First-principles data

Compound	System	Theory	Remark	Calculated doping-induced band gap change between the host-like band edges [eV]
ZnTe (F-43m) at a substitutional Na doping level of 2.8×10²⁰ cm⁻³ (Zn-site dopant fraction x = 1.56%)	periodic array of neutral dopants, at the undoped r2SCAN+rVV10 lattice, no spin-orbit coupling	LAK on r²SCAN geometries	the same calculation in HSE06 missed its lab check	-0.021
AlP (F-43m) at a substitutional Sn doping level of 3.8×10²⁰ cm⁻³ (Al-site dopant fraction x = 1.56%)	periodic array of neutral dopants, at the undoped r2SCAN lattice, no spin-orbit coupling	TASK on r²SCAN geometries	the same calculation in HSE06 missed its lab check	-0.030
cubic SrTiO3 (Pm-3m) doped with W on 6.25% of the Ti sites (1.0×10²¹ cm⁻³)	periodic array of neutral dopants, at the undoped r2SCAN lattice, no spin-orbit coupling	LAK on r²SCAN geometries	the same calculation in HSE06 missed its lab check	0.069
anatase TiO2 (I41/amd) with Sn/(Sn+Ti) = 1.56% (4.6×10²⁰ cm⁻³)	periodic array of neutral dopants, at the undoped r2SCAN lattice, no spin-orbit coupling	LAK on r²SCAN geometries	the same calculation in HSE06 missed its lab check	0.029
selenium-doped 4H-SiC (P6_3mc) with [Se_Si] = 7.6×10²⁰ cm⁻³ (1.56% of that sublattice)	periodic array of neutral dopants, site beside 4 C (quasi-cubic), at the undoped r2SCAN lattice, site symmetry 3m, no spin-orbit coupling	TASK on r²SCAN geometries	not checked against measurements; another form is close in energy, and other methods may prefer it; other states lie between the host-like edges	-0.109
Ti-substituted 2H-MoSe2 (P63/mmc, 4.17% of Mo replaced, N_Ti = 6.7×10²⁰ cm⁻³)	bulk layered crystal, periodic array of neutral dopants, at the undoped r2SCAN+rVV10 lattice, no spin-orbit coupling	r²SCAN on r²SCAN+rVV10 geometries	the same calculation in HSE06 missed its lab check	-0.074
GaSb (F-43m) at a substitutional Sn doping level of 2.7×10²⁰ cm⁻³ (Ga-site dopant fraction x = 1.56%)	periodic array of neutral dopants, at the undoped r2SCAN+rVV10 lattice, no spin-orbit coupling	LAK on r²SCAN geometries	the same calculation in HSE06 missed its lab check	-0.028
GaSb (F-43m) with Se on 6.25% of the Sb sites (1.1×10²¹ cm⁻³)	periodic array of neutral dopants, at the undoped r2SCAN+rVV10 lattice, no spin-orbit coupling	HSE06 on r²SCAN geometries	this method missed its lab check	-0.280
Ce-doped MgZnO2 (Pmc2₁), 6.25% Ce_Zn, 1.3×10²¹ cm⁻³	ordered alloy, periodic array of neutral dopants, at the undoped r2SCAN lattice, no spin-orbit coupling	HSE06 on r²SCAN geometries	this method missed its lab check	-0.063
GaAlAs2 in the P-4m2 structure with 6.25% substitution of Al by Zn (6.8×10²⁰ cm⁻³)	ordered alloy, periodic array of neutral dopants, at the undoped r2SCAN lattice, no spin-orbit coupling	r2SCAN	the same calculation in HSE06 missed its lab check	-0.054
InAlP2 (P-4m2) containing 1.4×10²¹ Si atoms/cm³ in place of 12.5% of the In atoms	ordered alloy, periodic array of neutral dopants, at the undoped r2SCAN lattice, no spin-orbit coupling	LAK on r²SCAN geometries	the same calculation in HSE06 missed its lab check	-0.090
AlP (space group F-43m) doped with Se to 1.5×10²¹ cm⁻³ (6.25% substitution of P)	periodic array of neutral dopants, at the undoped r2SCAN lattice, no spin-orbit coupling	HSE06 on r²SCAN geometries	this method missed its lab check	-0.004
GaAlAs2 in the P-4m2 structure with 3.12% substitution of As by S (6.8×10²⁰ cm⁻³)	ordered alloy, periodic array of neutral dopants, at the undoped r2SCAN lattice, no spin-orbit coupling	LAK on r²SCAN geometries	the same calculation in HSE06 missed its lab check	-0.012
AlP (F-43m) at a substitutional Si doping level of 3.8×10²⁰ cm⁻³ (Al-site dopant fraction x = 1.56%)	periodic array of neutral dopants, at the undoped r2SCAN lattice, no spin-orbit coupling	HSE06 on r²SCAN geometries	this method missed its lab check	-0.040
GaAlAs2 (P-4m2) with Mg on 6.25% of the Ga sites (6.8×10²⁰ cm⁻³)	ordered alloy, periodic array of neutral dopants, at the undoped r2SCAN lattice, no spin-orbit coupling	TASK on r²SCAN geometries	the same calculation in HSE06 missed its lab check	0.013
InAlP2 (P-4m2) containing 1.4×10²¹ Sn atoms/cm³ in place of 12.5% of the In atoms	ordered alloy, periodic array of neutral dopants, at the undoped r2SCAN lattice, no spin-orbit coupling	HSE06 on r²SCAN geometries	this method missed its lab check	-0.055
wurtzite CdS (P63mc) with Cl on 2.78% of the S sites (5.5×10²⁰ cm⁻³)	periodic array of neutral dopants, at the undoped r2SCAN+rVV10 lattice, no spin-orbit coupling	LAK on r²SCAN geometries	the same calculation in HSE06 missed its lab check	-0.034
Sc-doped AlN (P63mc, 2.78% of Al sites substituted, 1.3×10²¹ cm⁻³)	periodic array of neutral dopants, at the undoped r2SCAN lattice, no spin-orbit coupling	TASK on r²SCAN geometries	the same calculation in HSE06 missed its lab check	0.057
anatase TiO2 (I41/amd) with Sb on 6.25% of the Ti sites (1.8×10²¹ cm⁻³)	periodic array of neutral dopants, at the undoped r2SCAN lattice, no spin-orbit coupling	TASK on r²SCAN geometries	the same calculation in HSE06 missed its lab check	0.256
monoclinic β polymorph of Ga2O3 (C2/m) with Ga-site Lu doping (site fraction 4.17%, dopant density 1.6×10²¹/cm³)	periodic array of neutral dopants, site beside 6 O, at the undoped r2SCAN lattice, site symmetry m, no spin-orbit coupling	HSE06 on r²SCAN geometries	this method missed its lab check	0.150
InSb (F-43m) at a substitutional Se doping level of 9.0×10²⁰ cm⁻³ (Sb-site dopant fraction x = 6.25%)	periodic array of neutral dopants, at the undoped r2SCAN+rVV10 lattice, no spin-orbit coupling	TASK on r²SCAN geometries	the same calculation in HSE06 missed its lab check	-0.153
Sb-doped MgZnO2 (Pmc2₁), 6.25% Sb_Mg, 1.3×10²¹ cm⁻³	ordered alloy, periodic array of neutral dopants, at the undoped r2SCAN lattice, site symmetry m, no spin-orbit coupling	r2SCAN	the same calculation in HSE06 missed its lab check; another form is close in energy, and other methods may prefer it	0.327
AlAs (F-43m) at a substitutional C doping level of 3.4×10²⁰ cm⁻³ (As-site dopant fraction x = 1.56%)	periodic array of neutral dopants, at the undoped r2SCAN lattice, no spin-orbit coupling	LAK on r²SCAN geometries	the same calculation in HSE06 missed its lab check	-0.016
AlP (F-43m) at a substitutional C doping level of 3.8×10²⁰ cm⁻³ (P-site dopant fraction x = 1.56%)	periodic array of neutral dopants, at the undoped r2SCAN lattice, no spin-orbit coupling	r2SCAN	the same calculation in HSE06 missed its lab check	-0.009
Zr-doped GaN (P63mc, 6.25% of Ga sites substituted, 2.7×10²¹ cm⁻³)	periodic array of neutral dopants, at the undoped r2SCAN lattice, no spin-orbit coupling	HSE06 on r²SCAN geometries	this method missed its lab check; dopant states pin the Fermi level, so the carrier count is an estimate	-0.061
Si3Ge (P-4m2) containing 1.5×10²¹ Tl atoms/cm³ in place of 12.5% of the Ge atoms	ordered alloy, periodic array of neutral dopants, at the undoped r2SCAN lattice, no spin-orbit coupling	TASK on r²SCAN geometries	the same calculation in HSE06 missed its lab check	-0.320
Si3Ge (P-4m2) with Sn on 1.04% of the Si sites (3.8×10²⁰ cm⁻³)	ordered alloy, periodic array of neutral dopants, site beside 2 Si and 2 Ge, at the undoped r2SCAN lattice, site symmetry mm2, no spin-orbit coupling	TASK on r²SCAN geometries	the same calculation in HSE06 missed its lab check; another form is close in energy, and other methods may prefer it	-0.020
GaN (P63mc) with As on 1.39% of the N sites (6.1×10²⁰ cm⁻³)	periodic array of neutral dopants, at the undoped r2SCAN lattice, no spin-orbit coupling	LAK on r²SCAN geometries	the same calculation in HSE06 missed its lab check; other states lie between the host-like edges	-0.017
BAs (space group F-43m) doped with S to 1.1×10²¹ cm⁻³ (3.12% substitution of As)	periodic array of neutral dopants, at the undoped r2SCAN lattice, no spin-orbit coupling	LAK on r²SCAN geometries	the same calculation in HSE06 missed its lab check	-0.029
Cl-substituted 2H-WSe2 (P63/mmc, 2.08% of Se replaced, N_Cl = 6.7×10²⁰ cm⁻³)	bulk layered crystal, periodic array of neutral dopants, at the undoped r2SCAN+rVV10 lattice, no spin-orbit coupling	r²SCAN on r²SCAN+rVV10 geometries	the same calculation in HSE06 missed its lab check	-0.034
Si3Ge in the P-4m2 structure with 1.04% substitution of Si by B (3.8×10²⁰ cm⁻³)	ordered alloy, periodic array of neutral dopants, site beside 4 Si, at the undoped r2SCAN lattice, site symmetry -42m, no spin-orbit coupling	r2SCAN	the same calculation in HSE06 missed its lab check; another form is close in energy, and other methods may prefer it	-0.028
diamond (Fd-3m) with Si on 0.781% of the C sites (1.4×10²¹ cm⁻³)	periodic array of neutral dopants, at the undoped r2SCAN lattice, no spin-orbit coupling	LAK on r²SCAN geometries	the same calculation in HSE06 missed its lab check	-0.102